VCr7 (space group I4/mmm), (100) surface, 4.0 Å film | LDA (remark: doubtful: it includes the strain energy of another functional's geometry) | surface energy: 3.58 J/m²
Pd2NiTe6 (space group P-31m), (10-10) surface plane, 11.9 Å thick | SOGGA (remark: doubtful: it includes the strain energy of another functional's geometry) | surface energy: 0.73 J/m²
ordered Hf0.5Ti1.5Pd (space group P4mm), (110) surface plane, 6.6 Å thick | PBEsol | surface energy: 2.16 J/m²
Zr4Zn2S (space group C2/m), (100) surface plane, 8.9 Å thick | r2SCAN | surface energy: 1.90 J/m²
Ag2InSe2S (space group Cc), (010) surface plane, 12.5 Å thick | LDA (remark: doubtful: it includes the strain energy of another functional's geometry) | surface energy: 0.56 J/m²
BaCd (space group Pm-3m), (110) surface, 11.7 Å film | LDA (remark: doubtful: it includes the strain energy of another functional's geometry) | surface energy: 0.52 J/m²
ordered Cd0.4Zn0.6S0.4Se0.6 (space group R3m), (11-20) surface plane, 4.0 Å thick | PET-OMAD-S (machine-learned potential) | surface energy: 0.30 J/m²
Pt4Ni (space group I4/m), (110) surface plane, 12.9 Å thick | LDA (remark: doubtful: it includes the strain energy of another functional's geometry) | surface energy: 2.92 J/m²
Ca3Mg4 (space group P63/m), (10-10) surface plane, 8.1 Å thick | PBEsol | surface energy: 0.64 J/m²
Ti2NiAl (space group I4/mmm), (100) surface, 4.1 Å film | LDA (remark: doubtful: it includes the strain energy of another functional's geometry) | surface energy: 2.05 J/m²
Nb3Al8 (space group C2/m), (100) surface plane, 13.8 Å thick | r2SCAN | surface energy: 2.00 J/m²
Ta5VMo4 (space group P4/mmm), (110) surface plane, 4.5 Å thick | MACE-MPA-0 (machine-learned potential) | surface energy: 2.45 J/m²
Nb2CoSi2 (space group C2/m), (100) surface plane, 8.4 Å thick | r2SCAN | surface energy: 2.62 J/m²
ScHfNi (space group Pnma), (001) surface plane, 11.4 Å thick | mBEEF (remark: doubtful: it includes the strain energy of another functional's geometry) | surface energy: 1.77 J/m²
Ca3Ag2Zn (space group Cmmm), (100) surface, 10.2 Å film | r2SCAN (remark: doubtful: it includes the strain energy of another functional's geometry) | surface energy: 0.64 J/m²
TlBr (space group P63/mmc), (11-20) surface, 11.2 Å film | PBEsol | surface energy: 0.15 J/m²
D024 ZrPt3 (space group P63/mmc), (0001) surface, 20.8 Å film | r2SCAN | surface energy: 1.99 J/m²
MnGaSn (space group I4/mmm), (001) surface plane, 18.3 Å thick | LDA (remark: doubtful: it includes the strain energy of another functional's geometry) | surface energy: 1.10 J/m²
calcium pyrovanadate (Ca2V2O7) (space group C2/m), (110) surface plane, 16.7 Å thick | r2SCAN | surface energy: 0.61 J/m²
Sr3AuIn3Ge2 (space group P-62m), (10-10) surface plane, 6.5 Å thick | vdW-DF3-opt2 (remark: doubtful: it includes the strain energy of another functional's geometry) | surface energy: 0.91 J/m²
Rb2TeO2F4 (space group C2/m), (110) surface plane, 10.4 Å thick | HISS (remark: doubtful: it includes the strain energy of another functional's geometry) | surface energy: 0.15 J/m²
PdNi2Al3 (space group P4/mmm), (101) surface plane, 11.1 Å thick | HSE06 (remark: doubtful: it includes the strain energy of another functional's geometry) | surface energy: 2.11 J/m²
ordered Hf0.5Zr0.5Sb0.5As0.5 (space group P-3m1), (11-20) surface plane, 9.7 Å thick | PBEsol | surface energy: 1.63 J/m²
Rb2CdZn2S4 (space group C2/m), (010) surface, 5.8 Å film | PET-OMat-S+D3(BJ) (machine-learned potential) | surface energy: 0.68 J/m²